Task: estimate the SCAN0 result for monoclinic InAl5NP3As2 (Pm, no. 6).
Answer: calculated smallest valence-to-conduction band gap at the same k-point 1.504 eV

Q: What does HSE06 hybrid DFT give for BaSrYVO6 (I-4) (on the lattice of BaSrYTaO6)?
A: The calculated energy gap is 2.79 eV.

Q: What does DFT-LDA give for tetragonal SnCu2BaGe (I4mm, no. 107) (+2.4% biaxial strain in the (001) plane)?
A: The DOS within ~0.2 eV of EF is 0.443 states/eV per atom.

Task: estimate the r2SCAN meta-GGA result for cubic Ta2FeKO6 (Fm-3m, no. 225) (remark: not the ground state).
Answer: density ρ 7.331 g/cm³, average nearest-neighbor distance 2.150 Å, cell length a 7.942 Å and average Fe-site bond length (12 nearest neighbors) 2.808 Å

Q: What does DFT-LDA give for cubic CuPt7 (Fm-3m, no. 225)?
A: The DOS within ~0.2 eV of EF is 1.131 states/eV per atom.

Task: estimate the HSE06+D3 result for Sn3Zr2SSe9 (P3m1) (+1.5% uniaxial strain along [11-20]).
Answer: calculated energy gap 0.94 eV

Q: What does r2SCAN meta-GGA give for cubic AlRuCrHf (F-43m, no. 216) (+1.6% biaxial strain in the (111) plane)?
A: The cell length a is 6.329 Å, the density ρ is 9.397 g/cm³, the average nearest-neighbor distance is 2.691 Å, the min. Ru–1NN distance is 2.682 Å, the longest Ru–neighbour distance in the first coordination sphere is 2.760 Å and the strain component in the direction normal to (111) is -0.783 %.

Q: What does HSE12 give for monoclinic ZnAg2GeSe2Te2 (C2, no. 5)?
A: The calculated smallest valence-to-conduction band gap at the same k-point is 0.859 eV.